{"formula": "YMoO3", "sg": "R-3", "xc": "r2SCAN+U", "energy of formation [eV per atom]": -2.89}
{"formula": "MnFe₅₃ intermetallic", "sg": "R32", "xc": "DFT-r2SCAN", "energy of formation [eV per atom]": 0.15}